Calculated properties

HISS predicts that interstitial Cl in amorphous In-Zn oxide (In:Zn = 1:5) (at a site where it rests at charge -1 as a chloride ion, with Cl bonded to Zn at 2.29 Å, In at 2.73 Å, Fermi level at the conduction band minimum, against ½Cl2) (remark: a learned potential made the glass; not checked against measurements; one site in one model; includes a lasting rearrangement of the glass) has an E^f (q = -1) of -1.93 eV.

RPBE//rev-vdW-DF2 gives CH3C(CH2)C(CH3)CH3 adsorbed on Ru(0001) (remark: the same calculation in rev-vdW-DF2 missed its lab check) a formation energy relative to CH4(g) and H2(g) of 5.91 eV.

HSE06 predicts that a N2 molecule at an interstitial site in amorphous InGaZnO with an In:Ga:Zn ratio of 2:1:3 (site beside a cavity, molecular N2 when q = 0, no metal–N bond at either end, n-type limit with EF at the CBM, vs. N2 gas) (remark: a learned potential made the glass; not checked against measurements; without dispersion; one site in one model) has an E^f (q = 0) of 0.91 eV.

r²SCAN+rVV10//rev-vdW-DF2 gives Ti(CH3)(NH3)Cl3 adsorbed on the N/Ti-terminated TiN(100) surface (remark: the same calculation in rev-vdW-DF2 missed its lab check) a formation energy referenced to solid Ti and gas-phase CH4, HCl, NH3 and H2 of -8.04 eV.

r²SCAN+rVV10//rev-vdW-DF2 predicts that CH3CH(CH2)OH(ads) on Cu(111) (remark: the same calculation in rev-vdW-DF2 missed its lab check) has a formation energy referenced to gas-phase CH4, H2O and H2 of 2.66 eV.

DD-PBE0 gives N occupying the oxygen site in amorphous 3:2:1 In-Ga-Zn oxide (on a threefold O site with Ga (1.86, 1.95 Å) and In (2.15 Å) neighbors in the defect-free host, Fermi energy at the conduction band edge, with respect to ½N2 and ½O2) (remark: a learned potential made the glass; not checked against measurements, and a related check on crystals missed; one site in one model) an E^f (q = +1) of 5.47 eV and an E^f (q = -1) of 3.49 eV.

HISS gives an O2 molecule at an interstitial site in amorphous InGaZnO with an In:Ga:Zn ratio of 1:4:1 (at a site beside a void where it rests at charge 0 as a triplet O2 molecule, with O bonded to Zn at 2.37 Å, and O bonded to Zn at 2.50 Å, Fermi level at the conduction band minimum, against O2 gas) (remark: a learned potential made the glass; not checked against measurements, and a related check on crystals missed; without dispersion; one site in one model) an E^f (q = 0) of 0.82 eV, an E^f (q = -1) of -0.60 eV and an E^f (q = -2) of -1.27 eV.

RPBE//rev-vdW-DF2 gives Mo(NH3)F5 adsorbed on the Mo/N-terminated (001) surface of β-Mo2N (remark: the same calculation in rev-vdW-DF2 missed its lab check) a formation energy relative to Mo(s), HF(g), NH3(g) and H2(g) of -3.71 eV.

RPBE//rev-vdW-DF2 gives WCl(ads) on W(110) (remark: the same calculation in rev-vdW-DF2 missed its lab check; some starts fell apart, so it may be short-lived) a formation energy with W(s), HCl(g) and H2(g) as reference states of -0.59 eV.

HISS gives interstitial chlorine in amorphous gallium zinc oxide (Ga:Zn = 1:1) (at a site where it rests at charge -1 as a chloride ion, with Cl bonded to Zn at 2.26 Å, Zn at 2.38 Å, Ga at 2.67 Å, Fermi level at the conduction band minimum, against ½Cl2) (remark: a learned potential made the glass; not checked against measurements; one site in one model) an E^f (q = -1) of -1.35 eV.

r²SCAN+rVV10//rev-vdW-DF2 gives atomic Ni adsorbed on Al/Ni-terminated NiAl(110) precovered with 7.5 AlCl per nm² (simulation cell of 0.94 nm² in the surface plane) (remark: the same calculation in rev-vdW-DF2 missed its lab check on clean surfaces) an E_f vs. bulk Ni of -0.66 eV and a change in adsorption energy relative to the clean surface (positive = weaker binding) of -1.86 eV.

HSE06 predicts that interstitial H near the Al2O3/GaN(0001) interface (4.6 Å into the amorphous Al2O3 from interface 2, the N face, (000-1), of GaN against Al2O3, bonded to 1 O at charge +1, bonded to 1 Al at charge -1, Fermi level at the VBM of GaN, against H2 molecules) (remark: one site in one model; its depth differs with its charge; not checked against measurements) has a defect formation energy E_f for q = +1 of -2.15 eV.